Relaxed structures from a DFT study of P on Ga's site at the As core of the 30° Shockley partial in GaAs (F-43m)

They can include metastable forms and reference structures, such as a clean host or a free molecule. Learned potentials proposed many of the starting structures, and made any amorphous part.

The defect in the dipole's cell (As288Ga287P), relaxed in r2SCAN:
576
Lattice="21.4436 -19.6645 0.9696 20.3312 19.6645 -0.8532 0 0 16.0337" pbc="T T T"
As 12.511 9.442 -0.351
Ga 28.721 10.221 -0.302
As 17.198 6.137 -0.178
As 24.152 6.117 -0.155
Ga 19.52 6.943 -0.15
Ga 26.459 6.93 -0.211
As 19.493 9.397 -0.165
As 26.426 9.381 -0.219
Ga 14.844 10.236 -0.229
Ga 21.81 10.209 -0.165
As 14.863 12.692 -0.205
Ga 24.124 13.481 -0.17
As 21.912 2.848 -0.069
Ga 17.263 3.685 -0.111
Ga 24.219 3.665 -0.098
As 21.811 12.666 -0.133
Ga 17.194 13.497 -0.136
As 24.148 15.946 -0.094
As 17.257 15.951 -0.053
Ga 15.175 0.42 0.041
Ga 22.02 0.396 0.047
Ga 19.588 16.781 -0.033
As 12.909 -0.448 0.124
Ga 26.858 -2.858 0.24
Ga 12.951 -2.911 0.268
As 29.295 -6.93 0.409
Ga 10.703 -6.263 0.441
As 10.695 -3.835 0.425
As 31.644 -3.581 0.395
Ga 31.624 -6.061 0.499
As 8.382 -7.008 0.569
Ga 6.118 -2.902 0.629
Ga 34.002 -2.803 0.858
As 6.228 -0.376 0.878
Ga 3.943 0.465 0.928
As 41.245 -0.421 1.082
Ga 38.951 0.414 1.151
As 4.249 2.906 1.223
As 34.168 -0.362 1.274
Ga 6.591 3.762 1.386
As 6.643 6.2 1.418
Ga 34.495 3.749 1.501
As 34.53 6.191 1.528
Ga 8.997 6.962 1.585
Ga 11.336 10.273 1.628
As 11.465 2.838 1.74
As 32.196 2.99 1.668
As 13.703 6.15 1.736
Ga 29.911 6.992 1.661
As 29.891 9.432 1.676
As 9.566 -0.589 1.838
Ga 13.774 3.695 1.827
Ga 27.682 3.673 1.847
As 27.625 6.129 1.784
Ga 22.994 6.934 1.849
Ga 16.03 6.958 1.814
As 16.009 9.413 1.788
As 22.963 9.387 1.836
Ga 18.334 10.22 1.837
Ga 25.272 10.199 1.792
As 25.262 12.652 1.819
As 18.432 2.858 1.916
As 25.383 2.852 1.91
Ga 20.746 3.669 1.923
As 20.681 6.122 1.862
As 18.346 12.676 1.87
Ga 20.666 13.491 1.883
Ga 23.032 16.781 1.94
As 23.214 -0.423 2.05
As 30.043 -0.408 1.953
Ga 25.517 0.4 2.01
As 20.716 15.948 1.963
As 16.251 -0.412 2.102
Ga 11.764 0.419 2.086
Ga 18.558 0.408 2.064
As 18.744 -16.787 2.207
Ga 21.058 -15.96 2.176
As 21.037 -3.687 2.192
Ga 16.39 -2.865 2.207
Ga 23.351 -2.873 2.196
As 21.115 -13.504 2.255
Ga 16.502 -12.668 2.309
Ga 23.436 -12.69 2.27
As 16.502 -10.217 2.33
As 23.454 -10.232 2.297
Ga 18.812 -9.406 2.292
Ga 25.776 -9.413 2.348
As 18.786 -6.952 2.273
As 25.767 -6.956 2.315
Ga 14.146 -6.152 2.34
Ga 21.099 -6.14 2.261
As 14.092 -3.696 2.287
As 28.05 -3.677 2.288
Ga 30.372 -2.82 2.322
Ga 11.87 -9.426 2.447
Ga 28.092 -6.131 2.385
Ga 9.541 -3.002 2.406
Ga 32.173 0.651 2.372
As 30.455 -10.233 2.502
As 11.845 -6.976 2.464
As 32.796 -6.92 2.541
Ga 7.229 -6.196 2.584
As 7.236 -3.741 2.616
Ga 35.139 -6.14 2.758
As 35.194 -3.684 2.841
Ga 7.525 0.462 2.822
Ga 37.55 -2.884 2.931
As 2.877 -0.418 2.945
Ga 0.578 0.421 3.015
As 37.8 -0.431 3.137
Ga 35.515 0.371 3.238
As 7.811 2.864 3.342
As 35.624 2.86 3.456
Ga 33.381 6.994 3.55
As 10.174 6.095 3.619
Ga 10.187 3.614 3.655
Ga 31.089 3.841 3.682
As 31.056 6.254 3.666
Ga 12.504 6.948 3.714
As 12.5 9.42 3.658
Ga 28.735 10.219 3.698
As 28.845 2.857 3.838
As 17.196 6.13 3.834
Ga 26.466 6.942 3.792
As 19.493 9.395 3.843
As 26.432 9.393 3.785
Ga 14.833 10.23 3.78
Ga 21.81 10.209 3.845
As 14.85 12.691 3.806
Ga 24.13 13.484 3.842
As 14.941 2.861 3.868
As 21.916 2.851 3.936
Ga 17.265 3.676 3.907
Ga 24.22 3.666 3.908
As 24.16 6.12 3.851
Ga 19.517 6.94 3.861
As 21.817 12.666 3.875
Ga 17.183 13.494 3.877
As 24.177 15.944 3.912
Ga 22.052 0.399 4.042
Ga 28.913 0.378 3.978
As 17.237 15.949 3.967
Ga 19.566 16.778 3.982
As 19.753 -0.418 4.061
As 26.625 -0.424 4.058
Ga 15.055 0.414 4.09
As 22.199 -16.782 4.178
Ga 17.588 -15.962 4.229
Ga 24.525 -15.947 4.202
As 17.564 -3.687 4.21
As 24.527 -3.693 4.225
Ga 19.869 -2.87 4.184
As 12.73 -0.43 4.2
As 17.644 -13.502 4.298
As 24.592 -13.492 4.286
Ga 19.956 -12.684 4.268
As 19.966 -10.227 4.295
Ga 15.348 -9.409 4.344
Ga 22.284 -9.414 4.298
As 15.32 -6.959 4.329
As 22.263 -6.959 4.277
Ga 17.625 -6.14 4.276
Ga 24.584 -6.146 4.305
Ga 12.933 -2.882 4.29
Ga 26.845 -2.867 4.257
Ga 26.915 -12.655 4.377
As 13.047 -10.233 4.419
As 26.95 -10.201 4.378
As 29.298 -6.921 4.419
As 31.66 -3.576 4.401
Ga 29.287 -9.391 4.479
Ga 10.668 -6.145 4.47
Ga 31.63 -6.056 4.506
As 10.633 -3.666 4.485
As 8.381 -6.995 4.572
Ga 6.162 -2.907 4.682
As 6.406 -0.442 4.819
Ga 34.042 -2.839 4.851
Ga 4.089 0.422 4.939
Ga 32.26 0.649 4.856
As 41.171 -0.422 5.109
Ga 38.879 0.417 5.191
As 4.256 2.876 5.223
As 34.386 -0.426 5.269
Ga 6.599 3.692 5.332
As 6.651 6.151 5.402
Ga 34.517 3.757 5.481
As 34.536 6.2 5.537
As 32.235 2.975 5.633
Ga 8.991 6.943 5.583
Ga 11.33 10.265 5.634
As 11.393 2.794 5.744
As 13.681 6.121 5.747
Ga 29.907 6.99 5.694
As 29.895 9.424 5.686
Ga 13.729 3.658 5.833
Ga 27.672 3.676 5.824
As 27.619 6.13 5.79
Ga 16.013 6.94 5.82
As 15.999 9.398 5.793
As 22.96 9.381 5.844
Ga 18.326 10.209 5.843
Ga 25.27 10.188 5.801
As 25.255 12.637 5.832
As 30.245 -0.349 5.947
As 25.375 2.85 5.918
As 18.442 2.857 5.926
Ga 20.753 3.669 5.932
As 20.684 6.12 5.87
Ga 22.996 6.93 5.855
As 18.341 12.665 5.874
Ga 20.661 13.484 5.887
Ga 23.028 16.775 5.937
Ga 18.589 0.407 6.044
Ga 25.477 0.397 6.047
As 20.713 15.94 5.961
As 16.297 -0.42 6.063
As 23.184 -0.426 6.076
As 18.725 -16.784 6.221
Ga 21.042 -15.956 6.194
As 21.03 -3.689 6.207
Ga 16.404 -2.872 6.207
Ga 23.343 -2.876 6.209
As 21.107 -13.5 6.268
Ga 16.508 -12.663 6.318
Ga 23.427 -12.678 6.289
As 16.501 -10.213 6.345
As 23.452 -10.222 6.311
Ga 18.811 -9.404 6.305
As 18.781 -6.951 6.288
As 25.773 -6.942 6.329
Ga 14.157 -6.161 6.337
Ga 21.095 -6.142 6.275
As 14.113 -3.708 6.276
As 28.073 -3.655 6.294
Ga 30.401 -2.781 6.321
Ga 11.62 0.385 6.273
Ga 11.878 -9.449 6.428
Ga 25.776 -9.399 6.37
As 11.864 -7.008 6.418
Ga 28.103 -6.115 6.395
As 30.453 -10.248 6.506
As 32.79 -6.925 6.55
Ga 7.226 -6.228 6.604
Ga 9.517 -3.013 6.604
As 7.222 -3.788 6.665
Ga 35.13 -6.141 6.776
As 35.175 -3.683 6.875
Ga 37.525 -2.873 6.95
As 2.866 -0.423 6.904
Ga 7.349 0.436 6.936
Ga 0.581 0.418 6.986
As 9.512 -0.622 7.231
As 37.716 -0.414 7.193
Ga 35.42 0.448 7.328
As 7.764 2.847 7.342
As 35.608 2.907 7.478
As 10.157 6.088 7.625
Ga 33.373 6.997 7.563
Ga 10.149 3.609 7.66
Ga 31.09 3.724 7.67
As 31.072 6.177 7.668
Ga 12.489 6.94 7.72
As 12.494 9.412 7.664
Ga 28.729 10.189 7.7
As 28.816 2.882 7.836
As 17.196 6.132 7.839
Ga 26.458 6.923 7.803
As 26.426 9.372 7.793
Ga 14.829 10.218 7.786
As 14.852 12.678 7.81
Ga 24.111 13.463 7.849
Ga 28.998 0.439 7.911
As 21.913 2.846 7.949
As 14.947 2.855 7.867
Ga 17.26 3.682 7.907
Ga 24.219 3.662 7.919
As 24.151 6.113 7.861
Ga 19.517 6.938 7.867
As 19.486 9.39 7.851
Ga 21.803 10.199 7.852
As 21.8 12.653 7.883
Ga 17.183 13.488 7.879
As 24.131 15.915 7.92
As 26.696 -0.41 8.034
As 17.243 15.943 7.961
Ga 19.571 16.776 7.982
As 19.715 -0.418 8.087
Ga 15.206 0.415 8.073
Ga 22.019 0.394 8.066
As 22.2 -16.787 8.18
Ga 17.59 -15.957 8.25
Ga 24.529 -15.962 8.207
As 17.549 -3.683 8.23
As 24.535 -3.685 8.233
Ga 19.857 -2.869 8.198
As 12.961 -0.456 8.16
As 17.643 -13.499 8.311
As 24.594 -13.506 8.288
Ga 19.956 -12.684 8.284
As 19.969 -10.226 8.306
Ga 22.287 -9.414 8.314
As 15.303 -6.953 8.35
As 22.269 -6.957 8.287
Ga 17.612 -6.138 8.291
Ga 24.589 -6.14 8.316
Ga 12.978 -2.918 8.294
Ga 26.856 -2.857 8.258
Ga 26.928 -12.7 8.375
As 13.025 -10.216 8.44
As 26.954 -10.234 8.381
Ga 15.334 -9.407 8.358
As 29.293 -6.932 8.427
As 31.643 -3.582 8.413
Ga 29.284 -9.406 8.483
Ga 10.728 -6.315 8.467
Ga 31.623 -6.063 8.517
As 10.754 -3.906 8.469
As 8.402 -7.052 8.563
Ga 6.095 -2.924 8.685
As 6.135 -0.451 8.829
Ga 34.001 -2.803 8.875
Ga 3.902 0.417 8.98
As 41.228 -0.427 9.11
Ga 38.941 0.412 9.173
As 4.231 2.861 9.239
As 34.17 -0.362 9.291
Ga 6.593 3.653 9.357
As 6.645 6.12 9.423
Ga 34.494 3.749 9.52
As 34.528 6.193 9.549
Ga 8.981 6.931 9.594
Ga 11.327 10.257 9.642
As 11.421 2.81 9.723
As 32.195 2.993 9.687
As 13.687 6.132 9.748
Ga 29.911 6.988 9.68
As 29.891 9.426 9.695
As 9.562 -0.635 9.753
Ga 13.736 3.676 9.827
As 27.624 6.128 9.8
Ga 16.016 6.945 9.828
As 15.997 9.401 9.804
Ga 25.266 10.18 9.805
As 25.256 12.624 9.83
As 18.43 2.854 9.934
As 25.383 2.852 9.927
Ga 20.744 3.665 9.94
Ga 27.681 3.673 9.864
As 20.678 6.116 9.879
Ga 22.991 6.924 9.865
As 22.956 9.373 9.851
Ga 18.322 10.208 9.852
As 18.332 12.664 9.885
Ga 20.651 13.477 9.897
Ga 23.003 16.756 9.946
As 30.043 -0.408 9.969
Ga 25.516 0.4 10.028
As 20.69 15.933 9.973
As 16.261 -0.412 10.137
As 23.214 -0.422 10.069
Ga 11.739 0.39 10.087
Ga 18.564 0.406 10.092
As 18.743 -16.789 10.229
Ga 21.06 -15.963 10.207
As 21.036 -3.687 10.211
Ga 16.393 -2.865 10.236
Ga 23.35 -2.872 10.215
As 21.115 -13.507 10.278
Ga 16.501 -12.668 10.329
Ga 23.439 -12.698 10.303
As 23.454 -10.238 10.322
Ga 18.81 -9.406 10.312
As 18.784 -6.952 10.292
As 25.767 -6.964 10.337
Ga 21.097 -6.14 10.28
As 14.096 -3.693 10.326
As 28.049 -3.678 10.305
Ga 30.371 -2.82 10.339
As 16.5 -10.217 10.35
Ga 25.779 -9.424 10.374
Ga 14.144 -6.149 10.366
Ga 28.091 -6.134 10.404
Ga 9.548 -3.022 10.394
Ga 32.174 0.652 10.389
As 30.449 -10.257 10.515
Ga 11.87 -9.434 10.478
As 11.849 -6.987 10.507
As 32.792 -6.931 10.556
Ga 7.241 -6.274 10.573
As 7.266 -3.856 10.582
Ga 35.134 -6.147 10.774
Ga 7.45 0.317 10.761
As 35.19 -3.689 10.857
Ga 37.546 -2.888 10.949
As 2.842 -0.449 10.992
Ga 0.566 0.41 11.048
As 37.797 -0.435 11.16
Ga 35.514 0.369 11.258
As 7.795 2.746 11.345
As 35.624 2.858 11.475
Ga 10.146 3.582 11.643
As 10.162 6.07 11.628
Ga 33.379 6.993 11.573
Ga 31.088 3.844 11.702
As 31.052 6.258 11.689
Ga 12.491 6.933 11.727
As 12.494 9.408 11.674
Ga 28.736 10.212 11.721
As 17.186 6.122 11.847
Ga 26.465 6.94 11.81
As 26.431 9.39 11.803
Ga 14.826 10.222 11.796
As 14.845 12.685 11.823
As 14.921 2.86 11.874
As 28.844 2.859 11.856
Ga 17.25 3.67 11.918
Ga 24.219 3.665 11.925
As 24.159 6.118 11.868
Ga 19.508 6.928 11.875
As 19.479 9.379 11.858
Ga 21.794 10.183 11.859
As 21.79 12.631 11.888
Ga 24.098 13.428 11.852
Ga 17.178 13.489 11.894
As 24.109 15.865 11.912
Ga 28.913 0.379 11.995
As 21.916 2.85 11.954
As 17.234 15.944 11.985
Ga 19.562 16.772 11.999
As 19.757 -0.419 12.086
As 26.626 -0.423 12.075
Ga 15.032 0.417 12.109
Ga 22.054 0.4 12.063
As 22.212 -16.793 12.203
Ga 17.587 -15.964 12.249
Ga 24.557 -15.987 12.241
As 17.566 -3.688 12.235
As 24.527 -3.694 12.242
Ga 19.87 -2.87 12.205
As 12.692 -0.414 12.225
As 17.644 -13.504 12.316
As 24.602 -13.523 12.311
Ga 19.955 -12.686 12.288
As 19.966 -10.228 12.313
Ga 22.284 -9.414 12.317
As 22.264 -6.959 12.294
Ga 17.624 -6.14 12.297
Ga 24.584 -6.147 12.321
Ga 12.908 -2.866 12.316
Ga 26.846 -2.867 12.274
Ga 26.935 -12.713 12.392
As 13.045 -10.234 12.449
As 26.959 -10.243 12.393
Ga 15.346 -9.408 12.365
As 15.319 -6.959 12.353
As 29.297 -6.932 12.433
As 31.659 -3.581 12.417
Ga 29.286 -9.405 12.491
Ga 10.649 -6.121 12.497
Ga 31.628 -6.063 12.521
As 10.599 -3.627 12.514
Ga 6.069 -3.028 12.537
As 8.376 -7.007 12.595
As 6.452 -0.684 12.745
Ga 34.041 -2.842 12.868
Ga 4.21 0.326 12.921
Ga 32.259 0.648 12.874
As 41.166 -0.429 13.14
Ga 38.878 0.415 13.216
As 34.384 -0.429 13.288
As 4.314 2.806 13.252
Ga 6.66 3.62 13.383
As 6.675 6.102 13.433
Ga 34.516 3.754 13.498
As 34.537 6.196 13.556
Ga 8.999 6.941 13.595
Ga 11.333 10.266 13.649
As 32.233 2.973 13.651
Ga 29.905 7 13.719
As 29.889 9.437 13.718
As 11.376 2.849 13.765
Ga 13.73 3.669 13.846
Ga 27.672 3.679 13.842
As 13.683 6.131 13.763
As 27.618 6.134 13.809
Ga 16.015 6.943 13.836
As 16 9.401 13.811
Ga 25.266 10.183 13.82
As 25.249 12.629 13.848
As 18.435 2.857 13.939
As 25.375 2.852 13.936
Ga 20.748 3.667 13.947
As 20.681 6.118 13.886
Ga 22.994 6.926 13.872
As 22.957 9.377 13.86
Ga 18.327 10.209 13.86
As 18.342 12.665 13.891
Ga 20.662 13.481 13.902
Ga 23.034 16.772 13.948
As 30.244 -0.351 13.963
As 20.718 15.938 13.978
As 16.282 -0.418 14.077
As 23.188 -0.425 14.095
Ga 18.58 0.408 14.062
Ga 25.479 0.399 14.065
As 18.729 -16.787 14.238
Ga 21.049 -15.962 14.209
As 21.034 -3.689 14.225
Ga 16.395 -2.87 14.225
Ga 23.346 -2.875 14.225
As 21.111 -13.505 14.284
Ga 16.507 -12.665 14.334
Ga 23.432 -12.684 14.3
As 23.455 -10.226 14.324
Ga 18.812 -9.405 14.321
As 18.783 -6.952 14.305
As 25.776 -6.95 14.34
Ga 21.096 -6.141 14.291
As 14.099 -3.7 14.292
As 28.074 -3.658 14.309
Ga 30.4 -2.783 14.337
Ga 11.574 0.46 14.287
As 16.503 -10.215 14.361
Ga 25.781 -9.41 14.375
As 11.851 -6.987 14.441
Ga 14.149 -6.154 14.355
Ga 28.103 -6.119 14.408
As 30.456 -10.25 14.521
Ga 11.87 -9.434 14.451
As 32.791 -6.925 14.567
Ga 7.216 -6.225 14.622
As 7.147 -3.787 14.613
Ga 9.402 -2.94 14.606
Ga 35.132 -6.141 14.793
As 35.177 -3.683 14.893
As 2.915 -0.426 14.899
Ga 37.529 -2.874 14.969
Ga 0.618 0.414 14.993
P 7.316 0.629 15.055
As 37.714 -0.415 15.214
Ga 35.418 0.447 15.347
As 9.377 -0.495 15.355
As 35.608 2.904 15.494
As 7.876 2.952 15.514
Ga 33.373 6.997 15.577
Ga 10.239 3.696 15.741
Ga 31.089 3.724 15.687
As 10.192 6.153 15.65
As 31.073 6.177 15.686
Ga 12.519 6.979 15.741
Ga 28.999 0.438 15.928
As 14.945 2.863 15.881
As 28.816 2.882 15.853
As 19.715 -0.417 16.1
As 26.697 -0.411 16.051
As 22.218 -16.789 16.193
Ga 24.553 -15.972 16.197
As 17.55 -3.684 16.242
As 24.538 -3.686 16.247
Ga 19.858 -2.868 16.213
Ga 17.589 -15.958 16.262
As 17.644 -13.5 16.326
As 24.602 -13.511 16.294
Ga 19.956 -12.684 16.295
As 19.971 -10.227 16.32
Ga 22.288 -9.412 16.324
As 22.271 -6.956 16.301
Ga 17.613 -6.138 16.305
Ga 24.591 -6.141 16.326
Ga 26.932 -12.694 16.373
As 26.957 -10.23 16.391
Ga 15.336 -9.408 16.372
As 15.305 -6.955 16.36
As 13.026 -10.216 16.452
Ga 29.287 -9.403 16.497
